Computed values

| formula | space group | method | net moment [μB per atom] |
|---|---|---|---|
| CuPt$_2$S$_4$ | P2/m | r2SCANh | 0.00 |
| CaCu5-type YCu5 | P6/mmm | r2SCAN | 0.00 |
| Hg$_3$TeS$_2$ | Cc | r2SCAN | 0.00 |
| Ge$_2$As$_2$Se$_5$ | P$\bar{3}$m1 | optB86b-vdW | 0.00 |